InGa2AlP4 (Pm), -2% uniaxial strain along [001]
functional: GFN1-xTB (tight binding)
E_strain: 2.767 meV/atom
σ (uniaxial, tension positive): -1.954 GPa

4H-SiC (P63mc), -3.6% biaxial strain in the (0001) plane
functional: Tersoff (force field)
E_strain: 53.46 meV/atom
mean in-plane stress (negative in compression): -24.39 GPa

SiGe (P21/m), +1.2% biaxial strain in the (001) plane
functional: CHGNet 0.3.0 (machine-learned potential)
E_strain: 0.952 meV/atom
mean in-plane stress (negative in compression): 0.584 GPa

Fe2TiO5 (Cmcm), +3% biaxial strain in the (100) plane, other dimensions held
functional: rigid-ion Morse (force field)
E_strain: 21.56 meV/atom
mean in-plane stress (negative in compression): 9.639 GPa

B3NP2 (P3m1), uniaxially strained by +1.5% along [11-20]
functional: PET-OMAD-S (machine-learned potential)
E_strain: 1.921 meV/atom
σ (uniaxial, tension positive): 4.311 GPa

TiZr2GeO8 (Cm), (100)-plane biaxial strain: +3%
functional: PBEsol
E_strain: 13.83 meV/atom
mean in-plane stress (negative in compression): 5.487 GPa

hexagonal MoP, (0001)-plane biaxial strain: -2%
functional: SevenNet-0 (machine-learned potential)
E_strain: 8.397 meV/atom
mean in-plane stress (negative in compression): -4.592 GPa

MoNbN2 (P-3m1), (11-20) plane strained biaxially by +3%, remaining dimensions unchanged
functional: PET-OMAD-S (machine-learned potential)
E_strain: 44.42 meV/atom
mean in-plane stress (negative in compression): 21.83 GPa

Zn2CdMg3O6 (Cm), +3% axial strain along [010] at fixed cross-section
functional: PBEsol
E_strain: 5.860 meV/atom
σ (uniaxial, tension positive): 5.157 GPa

Ge3HfO8 (Immm), uniaxially strained by -1.5% along [010]
functional: PET-MAD-S 1.6 (machine-learned potential)
E_strain: 2.649 meV/atom
σ (uniaxial, tension positive): -5.724 GPa

WRuO5 (Amm2), (100)-plane biaxial strain: -0.75%
functional: WC
remark: doubtful: it includes the strain energy of another functional's geometry
E_strain: 5.167 meV/atom

AlPbGeH (P3m1), uniaxially strained by -1.5% along [0001]
functional: LDA
E_strain: 0.414 meV/atom
σ (uniaxial, tension positive): -0.684 GPa

MoWS4 (P-6m2), +3.6% axial strain along [0001] at fixed cross-section
functional: LDA
E_strain: 2.273 meV/atom
σ (uniaxial, tension positive): 1.308 GPa

CoPt3Ni2Cu6 (Pmm2), -1.2% biaxial strain in the (100) plane
functional: EAM (force field)
E_strain: 2.622 meV/atom
mean in-plane stress (negative in compression): -2.992 GPa

AlInCo4Fe2 (R-3m), (0001)-plane biaxial strain: +2.4%
functional: SevenNet-l3i5 (machine-learned potential)
E_strain: 15.24 meV/atom
mean in-plane stress (negative in compression): 7.933 GPa

spinel Ni2GeO4, (001)-plane biaxial strain: +0.75%
functional: rigid-ion Morse (force field)
E_strain: 0.964 meV/atom
mean in-plane stress (negative in compression): 2.010 GPa

CuAg (P4/mmm), uniaxially strained by -1.5% along [001]
functional: r2SCAN
remark: doubtful: the k-mesh, or the interpolation on it, may be too coarse
E_strain: 0.931 meV/atom
σ (uniaxial, tension positive): -0.902 GPa

V3AlO6 (R3), uniaxially strained by -1.2% along [0001]
functional: SevenNet-0 (machine-learned potential)
E_strain: 0.742 meV/atom
σ (uniaxial, tension positive): -1.897 GPa

CuNiCo (Cm), uniaxially strained by -3% along [010]
functional: MACE-MPA-0 (machine-learned potential)
E_strain: 7.258 meV/atom
σ (uniaxial, tension positive): -7.360 GPa

marcasite-type RuSb2, (001)-plane biaxial strain: +1%
functional: TPSS
E_strain: 4.151 meV/atom
mean in-plane stress (negative in compression): 3.115 GPa

cubic TiSrO3, (001)-plane biaxial strain: +2%
functional: rigid-ion Morse (force field)
E_strain: 7.256 meV/atom
mean in-plane stress (negative in compression): 4.664 GPa

hexagonal GaS, (0001)-plane biaxial strain: -2.25%
functional: PBE+D3
E_strain: 10.15 meV/atom
mean in-plane stress (negative in compression): -3.206 GPa

orthorhombic MgGeN2 (Pna21), (001)-plane biaxial strain: -0.75%
functional: PET-OMAD-S (machine-learned potential)
E_strain: 1.353 meV/atom
mean in-plane stress (negative in compression): -2.484 GPa

fluorite-type CoSi2, (110) plane strained biaxially by -2.25%, remaining dimensions unchanged
functional: PET-MAD-S 1.6 (machine-learned potential)
E_strain: 16.11 meV/atom
mean in-plane stress (negative in compression): -9.873 GPa

TaNbCo6 (P-6m2), +1.5% uniaxial strain along [11-20], other dimensions held
functional: PET-OMat-S (machine-learned potential)
E_strain: 2.885 meV/atom
σ (uniaxial, tension positive): 5.074 GPa

OsLiO3 (R-3c), (0001)-plane biaxial strain: +3%
functional: PET-OMAD-S (machine-learned potential)
E_strain: 14.34 meV/atom
mean in-plane stress (negative in compression): 7.660 GPa

ZnSiN2 (R3m), +1.6% biaxial strain in the (0001) plane
functional: PET-MAD-S 1.6+D3(BJ) (machine-learned potential)
E_strain: 6.714 meV/atom
mean in-plane stress (negative in compression): 6.451 GPa

Ge3Si3N8 (P-6), (0001)-plane biaxial strain: -1%
functional: PBEsol
E_strain: 3.408 meV/atom
mean in-plane stress (negative in compression): -4.725 GPa

GaCaGeH (P3m1), (0001)-plane biaxial strain: -1%
functional: PET-OMAD-S (machine-learned potential)
E_strain: 1.658 meV/atom
mean in-plane stress (negative in compression): -1.575 GPa

Co6ZrGe3Si3 (P-6m2), (0001)-plane biaxial strain: +1.6%
functional: PBEsol
E_strain: 6.967 meV/atom
mean in-plane stress (negative in compression): 5.635 GPa

ZnSnSeTe (Pm), (001)-plane biaxial strain: -2%
functional: PBEsol
E_strain: 5.699 meV/atom
mean in-plane stress (negative in compression): -1.617 GPa

Sn2CuAu (C2/m), -3% axial strain along [001] at fixed cross-section
functional: PBE
remark: doubtful
E_strain: 9.901 meV/atom